Simulation summary

DD-PBE0 on HSE06 geometries run on wurtzite GaN (P6₃mc, hexagonal), interstitial F atom (Fᵢ), charge 0, spin 1/2, about Cs symmetry, nucleus: Ga with 1 F at 1.87 Å and 3 N at 1.90 to 1.92 Å, 3.03 Å from the atom with the most spin (remark: this charge is never the stable one; the isotropic part lacks core polarization) finished: ⁶⁹Ga isotropic hyperfine coupling = -4.67 MHz, axial hyperfine coupling constant b of ⁶⁹Ga (with A∥ = a + 2b) = 0.25 MHz